Within DFT (PBEsol), AlCWZr (P6̄m2) is found to have a unit cell dimension a of 3.131 angstrom and a c lattice constant of 13.90 angstrom.